At the r2SCAN level, K2Pt2In in Immm, No. 71 shows a magnetic moment of 0.00 μB per atom.
According to r2SCAN+D4, P5N5Cl10 in P1, No. 1 has a magnetic moment of 0.00 μB per atom.
According to r2SCAN, Y3BC3 in P4/mmm, No. 123 has a magnetic moment of 0.00 μB per atom.
According to r2SCAN+rVV10, Cs2TcI5 in P4/mmm, No. 123 has a magnetic moment of 0.00 μB per atom.
According to r2SCAN+rVV10, Hg3AsTeBr in P3, No. 143 has a magnetic moment of 0.00 μB per atom.
According to r2SCAN+rVV10, Cs2Hg3I8·H2O in Cm, No. 8 has a magnetic moment of 0.00 μB per atom.
At the PBE level, LiTaN2 in R-3m, No. 166 shows a magnetic moment of 0.00 μB per atom.
At the r2SCAN level, OsAsSe in P21/c shows a magnetic moment of 0.00 μB per atom.
At the PBE level, HfZrNb2Te2 in P4mm shows a magnetic moment of 0.00 μB per atom.
According to r2SCAN, RbTlSn2Se6 in P1, No. 1 has a magnetic moment of 0.00 μB per atom.
According to r2SCAN+rVV10, Rb3AuTe in Cmcm has a magnetic moment of 0.00 μB per atom.
According to r2SCANh, LiBaTeF in P4/nmm, No. 129 has a magnetic moment of 0.00 μB per atom.
According to r2SCAN, BaFe2O2S2 in C2/m has a magnetic moment of 0.00 μB per atom.
At the r2SCAN level, K3LuSb2 in Ibam, No. 72 shows a magnetic moment of 0.00 μB per atom.
According to r2SCAN, MnAsTe in P213, No. 198 has a magnetic moment of 1.33 μB per atom.
According to r2SCAN+rVV10, LiPdRhI6 in Fdd2, No. 43 has a magnetic moment of 0.00 μB per atom.
According to PBE, LiSbO2 in P21/c, No. 14 has a magnetic moment of 0.00 μB per atom.
According to r2SCAN+rVV10, TlCo2AlO6 in C2/m, No. 12 has a magnetic moment of 0.00 μB per atom.
At the r2SCAN+rVV10 level, SrSn3 in Pm-3m shows a magnetic moment of 0.00 μB per atom.
At the r2SCAN level, V3Re4B3 in P63mc, No. 186 shows a magnetic moment of 0.00 μB per atom.
According to r2SCAN, Sr2MnWO6 in R-3, No. 148 has a magnetic moment of 0.00 μB per atom.
At the r2SCAN+rVV10 level, MgBeTe2 in Pmc21 shows a magnetic moment of 0.00 μB per atom.
At the r2SCAN+U+rVV10 level, CrO(OH) in Pnma, No. 62 shows a magnetic moment of 0.75 μB per atom.
At the r2SCAN+rVV10 level, RbBrO3 in R3m shows a magnetic moment of 0.00 μB per atom.
According to r2SCAN+U, Pr4Mn3GeO12 in P21, No. 4 (remark: 4f moments left out) has a magnetic moment of 0.00 μB per atom.
At the PBE level, ZnHfN2 in P3m1 shows a magnetic moment of 0.00 μB per atom.
At the HSE06 level, zinc-blende BePo shows a magnetic moment of 0.00 μB per atom.
At the r2SCAN level, U2O5 in P63/mmc, No. 194 shows a magnetic moment of 0.00 μB per atom.
At the HSE06+D3 level, VMoO5 in P4/n shows a magnetic moment of 0.00 μB per atom.
At the r2SCAN level, K2RhTl in Fm-3m shows a magnetic moment of 0.00 μB per atom.
According to r2SCAN+rVV10, LiTlCl2 in P63mc, No. 186 has a magnetic moment of 0.00 μB per atom.
At the r2SCAN level, BaZn2Bi2 in P4/nmm shows a magnetic moment of 0.00 μB per atom.